[r²SCAN ΔSCF on r²SCAN+rVV10 geometries] clean (110) surface of molybdenum, surface Mo atom (bonded to 10 Mo, and to C of the adsorbate; level with the adsorbate-free surface's top heavy atom; one of 4 alike) beside reacted CF2 (split into CF (on Mo) and F (on Mo)), surface coverage 0.89 nm⁻² (remark: its lab check passed, but had no case like this; other products may be lower): Mo 3d5/2 binding energy (referenced to the Fermi level, calibrated to one measured line) = 227.74 eV, Mo 3d5/2 core-level shift with respect to the substrate line = -0.15 eV, initial-state contribution to the Mo 3d5/2 core-level shift relative to the substrate peak = -0.11 eV, ΔBE_final(Mo 3d5/2) vs. substrate peak = -0.04 eV